According to PBEsol on HSE06 geometries, Ca on Zr's site in monoclinic ZrO2 (P21/c) (charge -1, spin 1/2, about C1 symmetry, nucleus: Zr with 7 O at 2.05 to 2.24 Å, 2.22 Å from the atom with the most spin) (remark: this charge is never the stable one) has an e²qQ/h (⁹¹Zr) of -27.8 MHz and a Voronoi spin population of the atom of -0.011 electrons.
At the HSE06 level, yttrium substituting for zirconium next to aluminum substituting for hafnium in HZO (Pc, No. 7) (polar orthorhombic phase, Hf and Zr in alternate (001) planes, charge -1, spin 1/2, about C1 symmetry, nucleus: Zr with 7 O at 2.00 to 2.31 Å, 3.2 Å from the atom with the most spin) (remark: this charge is never the stable one) shows an e²qQ/h (⁹¹Zr) of 46.0 MHz, an EFG asymmetry parameter η of 0.52, a Voronoi spin population of the atom of -0.003 electrons and a d-projected spin magnetization within the atom's PAW sphere of -0.002 electrons.